At the HSE06 level, RuMo2Te4 (space group P-1) shows a calculated band gap of 0.39 eV.
According to HSE06, on the structure from r²SCAN+U, of the electrons alone, at long wavelengths, CuBe4O5 (space group P4_2/mmc) has a refractive index of 1.856 and a birefringence of 0.001.